DFT results

| compound | system | functional | remark | reaction energy (each species adsorbed separately) [eV] |
|---|---|---|---|---|
| dissociation of Ir(cyclo[CCHCHCHCH])(COD)* into Ir(COD)* and cyclo[CCHCHCHCH]* on the Ir(100) surface | cod: 1,5-cyclooctadiene | rev-vdW-DF2 | this method puts whole depositions too far uphill; an adsorbate's ring lies on the surface, and has nearly left its metal | 0.29 |
| Al(CH3)3(ads) → Al(CH3)2(ads) + CH3(ads) on Rh(100) | - | r²SCAN+rVV10//rev-vdW-DF2 | this method puts whole depositions too far uphill | -0.18 |